Ag8Ir8O27 [Pm, No. 6], neutral O-site vacancy (V_O), O-rich conditions
functional: r2SCAN
defect formation energy: 0.58 eV

Ru2TaO6 [P42/mnm], neutral O vacancy, O-rich
functional: r2SCAN
defect formation energy: 4.22 eV

Ba9Hg2Se9 [I4/mmm], neutral Se vacancy, Se-rich
functional: r2SCAN+rVV10
defect formation energy: 3.30 eV

Pd2ThS4 [I4_1/a, No. 88], neutral S-site vacancy (V_S), S-rich conditions
functional: r2SCAN+rVV10
defect formation energy: 2.81 eV

Cr2O2(TeO3) [P-1], neutral Te vacancy, Te-rich
functional: r2SCAN
defect formation energy: 2.44 eV

rock-salt CdS [Fm-3m, No. 225], neutral Cd-site vacancy (V_Cd), Cd-rich conditions
functional: r2SCAN+rVV10
defect formation energy: 3.22 eV

Ta5Nb3C4 [P2_1/m, No. 11], neutral C-site vacancy (V_C), C-rich conditions
functional: r2SCAN
defect formation energy: 3.29 eV

CuGa35N36 [P3m1, No. 156], neutral N-site vacancy (V_N), N-rich conditions
functional: r2SCAN
defect formation energy: 1.23 eV

BiZnAsO6 [P-31c, No. 163], neutral Zn-site vacancy (V_Zn), Zn-rich conditions
functional: r2SCAN
defect formation energy: 6.11 eV

Fe2CoPt [P4/mmm], neutral Fe vacancy, Fe-rich
functional: r2SCAN
defect formation energy: 1.71 eV

C-type Y2O3, neutral O-site vacancy (V_O), O-rich conditions
functional: r2SCAN
defect formation energy: 7.02 eV

Ti2W2AlC3 [P63/mmc], neutral Al vacancy, Al-rich
functional: r2SCAN
defect formation energy: 1.73 eV

PdPtSe2 [P2_1/c, No. 14], neutral Se-site vacancy (V_Se), Se-rich conditions
functional: r2SCAN
defect formation energy: 3.28 eV

KBa3Ir2Ta2O12 [Pn-3m, No. 224], neutral O-site vacancy (V_O), O-rich conditions
functional: PBEsol
defect formation energy: 4.41 eV

Be3TaN3 [P-6m2, No. 187], neutral N-site vacancy (V_N), N-rich conditions
functional: r2SCANh
defect formation energy: 4.55 eV

MgVSiO4 [P4_122, No. 91], neutral Si-site vacancy (v_Si), Si-rich conditions
functional: r2SCAN+U
defect formation energy: 5.75 eV